Computed values

## Sr2PbO4 (strontium lead oxide) in Pbam, (010) face, outermost layer Sr, subsurface O, from the bulk band edges
HSE06 hybrid DFT results
E_vac − E_CBM: 2.48 eV

## Sc5Rh2In4 intermetallic in Pbam, (110) face, outermost layer In, subsurface In and Rh and, on the other side, outermost layer In, subsurface Sc
r2SCAN meta-GGA results
average surface formation energy: 1.38 J/m^2
directionally averaged mean tensile surface stress f: 0.9 N/m

## Cd2SnGeP4 in I-4, antisite tin on the cadmium sublattice (Sn(Cd)), site at 0 0 0, multiplicity 2, Wyckoff letter a
r2SCAN with HSE06 band edges results
remark: further charges may be stable
number of unpaired electrons per defect of charge +2: 0.00
number of unpaired electrons per defect of charge +1: 1

## NaRhBr4 in C2/m
r2SCAN+rVV10 results
energy cost of exfoliation per unit area (ΔE_exf): 16.2 meV/Å²
exfoliation energy per atom: 72 meV per atom
ionisation energy of the monolayer: 6.33 eV
χ (monolayer): 5.34 eV